bare Ge(100), with buckled dimers (p(2×2)), Mg atom (bonded to 7 C, and to Ge of the surface) of intact adsorbed MgCp2, coverage 0.78 per nm² by HSE06 ΔSCF on r²SCAN+rVV10 geometries (remark: its lab check passed, but had no case like this; partly dissociated, with a bond stretched by over 18%; its calibration, in a metal, may not carry over) → binding energy E_b of the magnesium 2p3/2 level with respect to the vacuum level of the surface without adsorbates (calibrated to one measured line) 55.29 eV
hydroxylated anatase TiO2(001), with 4.7 terminal OH per nm², Mg atom (in C5H5Mg; bonded to 5 C, and to 3 O of the surface) of the adsorbed product of the step O-H* + MgCp2 → O-Mg(C5H5)* + CpH, coverage 0.78 per nm² by r²SCAN ΔSCF on r²SCAN+rVV10 geometries (remark: its lab check passed, but had no case like this; the real surface's full reconstruction is left out; its calibration, in a metal, may not carry over; the product may have lower forms) → binding energy E_b of the magnesium 2p3/2 level with respect to the vacuum level of the surface without adsorbates (calibrated to one measured line) 55.53 eV
bare MgO(100), surface Mg atom (bonded to 5 O; 2.2 Å below the adsorbate-free surface's top heavy atom) beside the adsorbed product of the step Si2Cl6 → SiCl3* + SiCl3* (SiCl3 = trichlorosilyl), coverage 0.71 per nm² by HSE06 ΔSCF on r²SCAN+rVV10 geometries (remark: its lab check passed, but had no case like this; its calibration, in a metal, may not carry over; the product may have lower forms) → binding energy E_b of the magnesium 2p3/2 level with respect to the vacuum level of the surface without adsorbates (calibrated to one measured line) 53.66 eV